r2SCAN predicts that the tetragonal Ba₃Cu₂ScInO₅Te₂(103) surface (I4mm, tetragonal) (remark: may be polar) has a surface energy of 0.67 J/m². r2SCAN gives the (01-12) surface of YZnGaGe (P-3m1) a surface energy of 0.88 J/m². PBEsol predicts that the MoPt2-type WPt₂(051) surface has a surface energy of 2.81 J/m². r2SCAN predicts that the cubic Y₂PdPb₆(210) surface (Fm-3m, cubic) (remark: perhaps lowered by a distortion) has a surface energy of 0.14 J/m². r2SCAN predicts that the triclinic AuCd₁₆Ge₈Si₈P₃₁(1-10) surface (P1, triclinic) has a surface energy of 0.74 J/m². r2SCAN+rVV10 predicts that the (120) surface of Cs3TaTe4 (Pnma) has a surface energy of 0.26 J/m². r2SCAN+rVV10 predicts that the hexagonal antiperovskite Ba₃SbN(11-20) surface has a surface energy of 0.70 J/m². r2SCAN predicts that the pyrite-type PdAs₂(100) surface has a surface energy of 0.88 J/m². r2SCAN gives the (10-2) surface of ZnGaAlGeN4 (P21) a surface energy of 1.91 J/m². r2SCAN gives the (100) surface of YTaO4 (I41/amd) a surface energy of 0.69 J/m². r2SCAN gives the orthorhombic Cu₂Sc₂O₅(010) surface (Pna2₁, orthorhombic) a surface energy of 1.23 J/m². r2SCAN predicts that the rhombohedral CsNdTe₂(10-14) surface (R-3m, rhombohedral) has a surface energy of 0.26 J/m². r2SCAN predicts that the orthorhombic Cu₂GeSeS₂(010) surface (Imm2, orthorhombic) has a surface energy of 0.41 J/m². r2SCAN+rVV10 predicts that the triclinic CsZn₄Ga₅Te₃Se₉(101) surface (P1, triclinic) has a surface energy of 0.54 J/m². r2SCAN gives the (100) surface of KNaB2Te2O10 (C2) (remark: may be polar) a surface energy of 0.64 J/m². r2SCAN+rVV10 gives the monoclinic BaSrSn₂Se₄(10-1) surface (P2, monoclinic) a surface energy of 0.29 J/m². r2SCAN+rVV10 predicts that the monoclinic GdCuCd₇Zn₇Te₈Se₈(201) surface (Cm, monoclinic) (remark: may be polar) has a surface energy of 0.51 J/m². r2SCAN gives the triclinic MnPd₁₅PS₁₅(011) surface (P1, triclinic) a surface energy of 1.00 J/m². r2SCAN gives the orthorhombic In₂TiO₅(101) surface (Pnma, orthorhombic) a surface energy of 0.93 J/m². r2SCAN gives the orthorhombic BaCaSiO₄(010) surface (Pnma, orthorhombic) a surface energy of 0.77 J/m². r2SCAN predicts that the monoclinic Cu₁₁Au₇Si₂(20-1) surface (C2, monoclinic) has a surface energy of 1.22 J/m². r2SCAN+U predicts that the trigonal MgMn₂O₃(01-13) surface (P-3m1, trigonal) has a surface energy of 1.04 J/m². r2SCAN+rVV10 predicts that the hexagonal Li₃Ca₃RhPd₂(10-10) surface (P-62m, hexagonal) has a surface energy of 0.68 J/m². r2SCAN+U predicts that the orthorhombic CuAl₂O₄(001) surface (Imma, orthorhombic) has a surface energy of 1.28 J/m². r2SCAN gives the cubic Nd₃Os₄Ge₁₃(210) surface (Pm-3n, cubic) a surface energy of 1.14 J/m². r2SCAN gives the (0001) surface of LaTaNi2Si2 (P-6m2) (no spin) a surface energy of 1.53 J/m². r2SCAN predicts that the (114) surface of Tb3Ni4P4 (Immm) (no spin) has a surface energy of 1.49 J/m². r2SCAN+rVV10 gives the (0001) surface of La4Ir11 (P-3m1) a surface energy of 1.93 J/m². r2SCAN+rVV10 gives the (100) surface of MgAl2GeAs4 (Pmn21) a surface energy of 0.80 J/m². r2SCAN gives the monoclinic Ag₄GaTa₃O₁₂(100) surface (P2₁/m, monoclinic) a surface energy of 0.77 J/m². r2SCAN predicts that the monoclinic SnNbO₄(001) surface (Cm, monoclinic) has a surface energy of 0.71 J/m². r2SCAN+rVV10 gives the orthorhombic MgInSnAs₃(116) surface (Imm2, orthorhombic) a surface energy of 0.74 J/m².